With mBEEF, we obtain for BaIrSiO6 (space group P312) a density of states within about 0.2 eV of the Fermi level of 0.343 states/eV per atom, a spin polarisation near the Fermi level of 40.51 % and a largest spin moment on one atom of 1.332 μB.
With GFN1-xTB (tight binding), we obtain for Ti$_{2}$ZrSe$_{6}$ (space group R$\bar{3}$) (remark: doubtful: it relaxed to a cell whose proportions differ from the given one's by over 8%) a density of states within about 0.2 eV of the Fermi level of 1.717 states/eV per atom.
Calculations on VZr$_{2}$N$_{3}$ (space group Immm) with DFT-r2SCAN yield a density of states within about 0.2 eV of the Fermi level of 0.287 states/eV per atom, a spin polarisation near the Fermi level of 16.96 % and a largest spin moment on one atom of 1.976 μB.
With DFT-PBEsol, we obtain for Au$_{3}$Nb$_{2}$Ta (space group P4/mmm) a density of states within about 0.2 eV of the Fermi level of 0.801 states/eV per atom, a shear modulus (Hill average) of 75.99 GPa, a Young's modulus (Hill average) of 203.1 GPa, an elastic constant C11 of 294.0 GPa, an elastic constant C12 of 130.2 GPa and an elastic constant C13 of 183.0 GPa.
Calculations on NbVC (space group R3m) with HISS+SOC yield a density of states within about 0.2 eV of the Fermi level of 0.336 states/eV per atom and a mean Fermi velocity of 2.717 10⁵ m/s.
Calculations on Mo$_{3}$Ta (space group Immm) ([010]–[001] shear strain: +1.5%) with DFT-PBEsol yield a density of states within about 0.2 eV of the Fermi level of 0.471 states/eV per atom, a mean Fermi velocity of 7.425 10⁵ m/s, an energy relative to the unstrained cell of 1.649 meV/atom and a shear stress of 2.252 GPa.
With OFR2, we obtain for TaTi$_{2}$GeSi$_{5}$ (space group C2) a density of states within about 0.2 eV of the Fermi level of 0.295 states/eV per atom.
With DFT-r2SCAN, we obtain for InFeVBr6 (space group P312) (remark: not the ground state; doubtful: the run may have ended in a false, metastable or unconverged electronic or spin state) a density of states within about 0.2 eV of the Fermi level of 0.741 states/eV per atom, a spin polarisation near the Fermi level of 17.35 % and a largest spin moment on one atom of 3.739 μB.
Calculations on Fe$_{2}$CaSi$_{2}$ (space group I4/mmm) (+2% [100] uniaxial strain, lateral dimensions fixed) with DFT-HSE06 yield a density of states within about 0.2 eV of the Fermi level of 0.398 states/eV per atom, a spin polarisation near the Fermi level of -21.79 % and a largest spin moment on one atom of 3.068 μB.
Calculations on Heusler GaMnCo$_{2}$ (uniaxially strained by +1.5% along [111]) with MS-PBEl yield a density of states within about 0.2 eV of the Fermi level of 0.587 states/eV per atom, a mean Fermi velocity of 2.267 10⁵ m/s, a spin polarisation near the Fermi level of 54.53 %, a largest spin moment on one atom of 2.813 μB, an energy relative to the unstrained cell of 2.665 meV/atom and a uniaxial stress, positive in tension of 5.150 GPa. Measurements on unstrained GaMnCo2 (L21, Fm-3m) find an ordered moment of 3 μB (for Mn).
Calculations on HfLi$_{2}$P$_{2}$ (space group P$\bar{3}$m1) with DFT (LDA) yield a density of states within about 0.2 eV of the Fermi level of 0.099 states/eV per atom.
With MGGAC, we obtain for Ta2Nb2AsBi3 (space group Pmm2) a density of states within about 0.2 eV of the Fermi level of 0.255 states/eV per atom.
With optB88-vdW, we obtain for NiHf$_{3}$N (space group Cmcm) a density of states within about 0.2 eV of the Fermi level of 0.447 states/eV per atom.
With DFT-PBEsol, we obtain for Pd$_{2}$Pt (space group Cmcm) (using the PtNi$_{2}$ cell parameters) a density of states within about 0.2 eV of the Fermi level of 1.424 states/eV per atom.
With DFT-HSE06, we obtain for Ti$_{4}$CO (space group P2/m) a density of states within about 0.2 eV of the Fermi level of 0.502 states/eV per atom.
With DFT (LDA), we obtain for Ag$_{3}$PdTi$_{4}$ (space group P4/mmm) a density of states within about 0.2 eV of the Fermi level of 1.227 states/eV per atom.
Calculations on HfW (space group Fd-3m) with DFT (LDA) yield a density of states within about 0.2 eV of the Fermi level of 1.110 states/eV per atom and a mean Fermi velocity of 5.591 10⁵ m/s.
Calculations on SnSc$_{2}$N$_{3}$ (space group Immm) with AM05 yield a density of states within about 0.2 eV of the Fermi level of 0.252 states/eV per atom.
With DFT-r2SCAN, we obtain for Mo$_{2}$ZrTi$_{2}$ (space group R$\bar{3}$m) a density of states within about 0.2 eV of the Fermi level of 1.148 states/eV per atom, a Drude plasma energy (mean over directions) of 3.885 eV, a Drude plasma energy (in the basal plane) of 3.427 eV, a Drude plasma energy (along c) of 4.669 eV, a resistivity times mean free path, ρλ (mean over directions) of 10.25 10⁻¹⁶ Ω m² and a resistivity times mean free path, ρλ (in the basal plane) of 11.97 10⁻¹⁶ Ω m².
With rev-vdW-DF2, we obtain for Mo$_{3}$Nb$_{2}$Zr (space group P4/mmm) a density of states within about 0.2 eV of the Fermi level of 1.029 states/eV per atom.
With DFT (LDA), we obtain for NiRuCoAl (space group Pmmm) a density of states within about 0.2 eV of the Fermi level of 1.209 states/eV per atom, a mean Fermi velocity of 2.097 10⁵ m/s, a spin polarisation near the Fermi level of -39.51 % and a largest spin moment on one atom of 1.513 μB.
With DFT-HSE06, we obtain for CuZn$_{2}$Fe (space group P4/mmm) a density of states within about 0.2 eV of the Fermi level of 0.295 states/eV per atom, a spin polarisation near the Fermi level of -24.54 % and a largest spin moment on one atom of 3.201 μB.
With HSE12, we obtain for AgPd (space group Fd$\bar{3}$m) (remark: doubtful) a density of states within about 0.2 eV of the Fermi level of 0.249 states/eV per atom.
Calculations on Ru$_{6}$NbTi (space group P4/mmm) with vdW-DF-C09 yield a density of states within about 0.2 eV of the Fermi level of 1.180 states/eV per atom.
Calculations on Zr3Ir2NiZnAl2 (space group Amm2) with DFT-PBEsol yield a density of states within about 0.2 eV of the Fermi level of 0.605 states/eV per atom.
With DFT (LDA), we obtain for PdSi (space group P213) (on the lattice of PdGa) a density of states within about 0.2 eV of the Fermi level of 0.359 states/eV per atom.
With r2SCAN+SOC, we obtain for TiTa$_{2}$HfN$_{2}$ (space group Pm) a density of states within about 0.2 eV of the Fermi level of 0.279 states/eV per atom.
With DFT-HSE06, we obtain for Al$_{2}$Cu$_{2}$Pd$_{2}$TiHf (space group P$\bar{4}$m2) a density of states within about 0.2 eV of the Fermi level of 0.315 states/eV per atom.
Calculations on InFeMn$_{2}$ (space group F$\bar{4}$3m) with DFT-HSE06 (remark: not the ground state) yield a density of states within about 0.2 eV of the Fermi level of 0.350 states/eV per atom, a spin polarisation near the Fermi level of -42.24 %, a shear modulus (Hill average) of 35.83 GPa, a Young's modulus (Hill average) of 92.96 GPa, an elastic constant C11 of 88.39 GPa and an elastic constant C12 of 70.31 GPa.
With MS1, we obtain for Pb$_{2}$FeMnLa (space group I$\bar{4}$m2) (remark: not the ground state) a density of states within about 0.2 eV of the Fermi level of 0.639 states/eV per atom, a spin polarisation near the Fermi level of -40.92 % and a largest spin moment on one atom of 3.996 μB.
With DFT-r2SCAN, we obtain for LuAuGe (space group P63mc) (-1% uniaxial strain along [1-100]) (remark: doubtful: the average over energy may be far from the value at the Fermi level itself, and can even change the other way) a density of states within about 0.2 eV of the Fermi level of 0.189 states/eV per atom.
Calculations on Ga$_{2}$YSr (space group Amm2) (using the SrCaGa$_{2}$ cell parameters) with DFT-HSE06 yield a density of states within about 0.2 eV of the Fermi level of 0.517 states/eV per atom and a mean Fermi velocity of 4.375 10⁵ m/s.